Computed values

Task: estimate the r2SCAN meta-GGA result for Ag₆Mg₆Sr in Immm.
Answer: electrons per atom (filled shells, Ag 4d) 9.9 and band centre from the Fermi level (filled shells, Ag 4d) -5.13 eV

Task: estimate the r²SCAN+rVV10 result for C₁₄H₁₂CuN₂O₁₀ in P1̄.
Answer: electrons per atom (filled shells, N 2p) 3.4, band centre from the valence band top (filled shells, N 2p) -5.20 eV, electrons per atom (filled shells, H 1s) 0.5, band centre from the valence band top (filled shells, H 1s) -6.78 eV, electrons per atom (filled shells, Cu 3d) 9.2 and band centre from the valence band top (filled shells, Cu 3d) -1.98 eV

Q: What does r2SCAN meta-GGA give for RbHS2O7 in P21/c?
A: The electrons per atom (filled shells, Rb 4p) is 6.0, the band centre from the valence band top (filled shells, Rb 4p) is -7.54 eV, the electrons per atom (filled shells, H 1s) is 0.4, the band centre from the valence band top (filled shells, H 1s) is -8.73 eV, the electrons per atom (filled shells, S 3p) is 1.4 and the band centre from the valence band top (filled shells, S 3p) is -6.33 eV.

Task: estimate the r2SCAN meta-GGA result for GeRh₂Ti in I4/mmm.
Answer: electrons per atom (filled shells, Ge 4p) 3.0 and band centre from the Fermi level (filled shells, Ge 4p) -4.64 eV